Simulation summary

Compound  Space group  Functional  Average W-site bond length (6 nearest neighbors) [angstrom]
PtWSe4  C2/m  rVV10  2.584